First-principles data

Task: estimate the PBEsol on HSE06 geometries result for the tungsten-aluminum pair (W_Hf–Al_Zr) in HfZrO4 [Pc] (polar orthorhombic phase, Hf and Zr in alternate (001) planes, charge 0, spin 1/2, about C1 symmetry, nucleus: Zr with 7 O at 2.03 to 2.31 Å, 3.45 Å from the atom with the most spin) (remark: hardly checked against measurements for such a metal; the isotropic part lacks core polarization).
Answer: axial ⁹¹Zr hyperfine coupling b (A∥ = a + 2b) -0.56 MHz

Q: What does DD-PBE0 on HSE06 geometries give for F on O's site next to Mg on Zr's site in monoclinic ZrO2 [P21/c] (charge 0, spin 1/2, on the O site with 3 Zr at a mean 2.09 Å, about C1 symmetry, nucleus: Zr with 7 O at 2.05 to 2.25 Å, 2.25 Å from the atom with the most spin) (remark: this charge is never the stable one; the isotropic part lacks core polarization)?
A: The axial ⁹¹Zr hyperfine coupling b (A∥ = a + 2b) is 0.41 MHz.